Calculated properties

a suspended 6-cation-layer-thick TiO₂ membrane cut parallel to the (101) plane of anatase (I41/amd) (2×1 cell, bare, 2 Al on Ti sites and 1 O vacancy per 39 Å² cell, dopants in the outermost cation layer) was studied in r²SCAN+rVV10 (remark: not checked against measurements; the k-mesh can miss a band edge), where its IE (dopant-side face) equals 7.20 eV, its ionisation energy of the far face equals 7.71 eV, its electron affinity Eea of the film face nearer the dopant atoms equals 4.57 eV, its far-side electron affinity equals 5.08 eV and its computed Eg (counting any surface states) equals 2.63 eV. an isolated AlN(10-10) slab of 6 cation planes built from the P6_3mc wurtzite phase (3×2 lateral cell (92 Å²), no adsorbates, 1 substitutional La at Al sites, dopants in the subsurface cation layer) was studied in r²SCAN+rVV10 (remark: not checked against measurements; the k-mesh can miss a band edge), where its IE (dopant-side face) equals 5.17 eV, its ionisation energy of the far face equals 5.85 eV, its electron affinity Eea of the film face nearer the dopant atoms equals 2.58 eV, its far-side electron affinity equals 3.26 eV and its computed Eg (counting any surface states) equals 2.59 eV.